crystal; space group; case; theory; result
Ag4 Ga1 Mn2 Si1; R-3m, No. 166; -; WC; "density of states within about 0.2 eV of the Fermi level 0.321 states/eV per atom; spin polarisation near the Fermi level -15.21 %; largest spin moment on one atom 3.976 μB"
C1 Ge1 Hf1 Sn1; R3m, No. 160; -; r2SCAN meta-GGA; "density of states within about 0.2 eV of the Fermi level 0.351 states/eV per atom; mean Fermi velocity 7.573 10⁵ m/s"
Mo2 W5; C2/m, No. 12; -2.4% biaxial strain in (010), no Poisson relaxation; DFT (PBE); "density of states within about 0.2 eV of the Fermi level 0.507 states/eV per atom; energy relative to the unstrained cell 41.77 meV/atom; mean in-plane stress, positive in tension -18.18 GPa"
Cu1 Ni1 Ti2; P2_1/m, No. 11; -; DFT-LDA; density of states within about 0.2 eV of the Fermi level 0.671 states/eV per atom